DFT results

ωB97M-V//PBE0-D3(BJ) run on the gas-phase reaction Ir(hfac)(CO)2 → Ir(CO)2 + hfac, hfac: hexafluoroacetylacetonate (remark: not checked against measurements; spin-orbit coupling is treated only roughly) finished: ΔH_rxn at 298 K = 434.6 kJ mol⁻¹
r2SCAN-D4//PBE0-D3(BJ) run on gas-phase reaction PH2(NMe2) → PH3 + MeN=CH2 (remark: not checked against measurements) finished: heat of reaction at 298 K (ΔH, negative if exothermic) = 78.2 kJ mol⁻¹
r2SCAN-D4//ωB97X-D3(BJ) run on gas-phase oxidative addition Ir(EtCp) + H2O → IrH(EtCp)(OH) (remark: the same calculation in ωB97M-V missed its lab check on transition metals' reaction enthalpies; strong spin-orbit coupling is left out) finished: heat of reaction ΔH at 298 K = -285.5 kJ mol⁻¹
PBE0-D3(BJ) run on gas-phase reaction Ta(NEt2)5 → Ta(NHEt)(NEt2)4 + C2H4 (remark: not checked against measurements) finished: heat of reaction at 298 K (ΔH, negative if exothermic) = 74.6 kJ mol⁻¹, reaction entropy ΔSr (298 K, 1 bar) = 186 J/(mol K)
PBE0-D3(BJ) run on gas-phase reaction Al(CH3CH(CH2)CH3)2(CH2CHCH2) → Al(CH3CH(CH2)CH3)(CH2CHCH2)(CH3) + CH3CHCH2 (remark: not checked against measurements) finished: ΔH_rxn at 298 K = 87.7 kJ mol⁻¹, reaction entropy ΔS at T = 298 K and p = 1 bar = 196 J/(mol K)
ωB97M(2)//PBE0-D3(BJ) run on gas-phase reaction MoCpH(CO)3 + NH3 → MoH(NH2)(CO)3 + CpH (remark: not checked against measurements) finished: heat of reaction at 298 K (ΔH, negative if exothermic) = 257.1 kJ mol⁻¹
PBE0-D3(BJ) run on gas-phase reaction Se(SiMe3)2 + HF → Se(SiMe3)F + SiHMe3 (remark: not checked against measurements) finished: heat of reaction at 298 K (ΔH, negative if exothermic) = 199.5 kJ mol⁻¹, reaction entropy ΔSr (298 K, 1 bar) = 42 J/(mol K)
CCSD(T)//PBE0-D3(BJ) run on gas-phase reaction AlH3(NMe3) → AlH(NMe3) + H2 (remark: not checked against measurements) finished: heat of reaction at 298 K (ΔH, negative if exothermic) = 185.8 kJ mol⁻¹
rev-vdW-DF2//PBE0-D3(BJ) run on gas-phase reaction cyclo[C(CH2CH3)(SiH3)CHCHCHCH] → cyclo[CH(CH2CH3)CHCHCHCH] + SiH2 (remark: not checked against measurements) finished: ΔH_rxn at 298 K = 242.7 kJ mol⁻¹
ωB97M-V//ωB97X-D3(BJ) run on the gas-phase reaction Si(CH3)2(N(CH3)2)2 + SiH(NH2)3 → SiH(CH3)2(N(CH3)2) + Si(NH2)3(N(CH3)2), second reactant: a molecular model of a hydride on nitride; surface modeled: silicon nitride (remark: not checked against measurements) finished: heat of reaction ΔH at 298 K = -0.7 kJ mol⁻¹, Gibbs free energy of reaction at 100 °C and 1 bar = -2.6 kJ mol⁻¹, Gibbs free energy of reaction at 200 °C and 1 bar = -3.3 kJ mol⁻¹, Gibbs free energy of reaction at 300 °C and 1 bar = -4.0 kJ mol⁻¹, Gibbs free energy of reaction at 400 °C and 1 bar = -4.7 kJ mol⁻¹
PBE0-D3(BJ) run on gas-phase reaction CH3C(NH)NH2 → CH2C(NH)NH2 + H (remark: not checked against measurements) finished: ΔH_rxn at 298 K = 385.4 kJ mol⁻¹, reaction entropy ΔS at T = 298 K and p = 1 bar = 112 J/(mol K)
r2SCAN-D4//ωB97X-D3(BJ) run on gas-phase ligand-exchange reaction Co(CH2CHCH2)(CO)3 + SiH2Cl2 → CoCl(CO)3 + SiH2ClCH2CHCH2 (remark: not checked against measurements) finished: heat of reaction ΔH at 298 K = 81.9 kJ mol⁻¹
r2SCAN-D4//PBE0-D3(BJ) run on gas-phase reaction PhEt → cyclo[C(CHCH3)CHCHCHCHCH] + H, PhEt: ethylbenzene (remark: not checked against measurements) finished: ΔH_rxn at 298 K = 338.8 kJ mol⁻¹
ωB97M(2)//PBE0-D3(BJ) run on gas-phase reaction BCl2(OtBu) → BCl2(OH) + Me2C=CH2 (remark: not checked against measurements) finished: heat of reaction at 298 K (ΔH, negative if exothermic) = 63.2 kJ mol⁻¹
PBE0-D3(BJ)//ωB97X-D3(BJ) run on gas-phase reaction Hf(CH3O)3Cp + cyclo[OSiH2OSiH2OSiH2] → Hf(OSiH2OSiH2OSiH2(cyclo[CHCHCHCHCH]))(CH3O)3, second reactant: a molecular model of a siloxane ring of three Si; surface modeled: silica (remark: not checked against measurements; the new group bends back onto the metal, which a surface may not allow) finished: heat of reaction ΔH at 298 K = 24.9 kJ mol⁻¹
ωB97M-V//ωB97X-D3(BJ) run on gas-phase oxidative addition Ru(chd)(CO)2 + HCl → RuH(chd)Cl(CO)2, chd: 1,3-cyclohexadiene (remark: this method missed its lab check on transition metals' reaction enthalpies; the path may end in a higher isomer of the product) finished: heat of reaction ΔH at 298 K = -107.8 kJ mol⁻¹, Gibbs free energy of reaction at 100 °C and 1 bar = -49.6 kJ mol⁻¹, Gibbs free energy of reaction at 200 °C and 1 bar = -33.8 kJ mol⁻¹, Gibbs free energy of reaction at 300 °C and 1 bar = -18.2 kJ mol⁻¹, Gibbs free energy of reaction at 400 °C and 1 bar = -2.6 kJ mol⁻¹
r2SCAN-D4//ωB97X-D3(BJ) run on the gas-phase reaction Hf(CH3)2Cp2 + cyclo[NHSiH2NHSiH2] → Hf(cyclo[NSiH2NHSiH2])(CH3)Cp2 + CH4, second reactant: a molecular model of a silazane ring of two Si; surface modeled: silicon nitride (remark: not checked against measurements; a structure keeps a stray imaginary mode) finished: heat of reaction ΔH at 298 K = -140.4 kJ mol⁻¹
ωB97M-V//PBE0-D3(BJ) run on gas-phase reaction Rh(Me-amd)3 + NH3 → Rh(NH2)(Me-amd)2 + HMe-amd, Me-amd: N,N'-dimethylacetamidinato (remark: not checked against measurements) finished: heat of reaction at 298 K (ΔH, negative if exothermic) = 122.8 kJ mol⁻¹, free energy change ΔG for the reaction at 298 K, 1 bar = 113 kJ mol⁻¹, free energy change ΔG for the reaction at 500 K, 1 bar = 103 kJ mol⁻¹, free energy change ΔG for the reaction at 700 K, 1 bar = 91 kJ mol⁻¹
CCSD(T)//PBE0-D3(BJ) run on gas-phase reaction Ir(CH2CHCHCH2)Cp → Ir(CH2CHCHCH2) + Cp (remark: not checked against measurements) finished: ΔH_rxn at 298 K = 531.3 kJ mol⁻¹
ωB97M-V//PBE0-D3(BJ) run on gas-phase reaction HfCl3(NEtMe) → HfHCl3 + MeN=CHMe (remark: not checked against measurements) finished: heat of reaction at 298 K (ΔH, negative if exothermic) = 207.7 kJ mol⁻¹, free energy change ΔG for the reaction at 298 K, 1 bar = 159 kJ mol⁻¹, free energy change ΔG for the reaction at 500 K, 1 bar = 123 kJ mol⁻¹, free energy change ΔG for the reaction at 700 K, 1 bar = 86 kJ mol⁻¹
RPBE//PBE0-D3(BJ) run on gas-phase reaction Al(N(CH3)2)(C2H5)2 → AlH(C2H5)2 + CH3NCH2 (remark: not checked against measurements) finished: ΔH_rxn at 298 K = 142.8 kJ mol⁻¹
ωB97M(2)//PBE0-D3(BJ) run on gas-phase reaction CoCp(C2H4)2 + H2 → CoH(C2H4)2 + CpH (remark: not checked against measurements; far from the other functionals; a ground state's spin is unsure) finished: heat of reaction at 298 K (ΔH, negative if exothermic) = 346.5 kJ mol⁻¹
PBE0-D3(BJ)//ωB97X-D3(BJ) run on the gas-phase reaction C6H5NH2 + Si(OCH3)(OSiH3)3 → Si(OH)(OSiH3)3 + C6H5NHCH3, second reactant: a molecular model of a methoxy group; surface modeled: silica (remark: not checked against measurements) finished: heat of reaction ΔH at 298 K = -26.2 kJ mol⁻¹
r2SCAN-D4//ωB97X-D3(BJ) run on oxygen-transfer redox reaction MoO2Cl2(g) + CO(g) → MoOCl2(g) + CO2(g) (remark: the same calculation in ωB97M-V missed its lab check on transition metals' reaction enthalpies) finished: heat of reaction ΔH at 298 K = 55.4 kJ mol⁻¹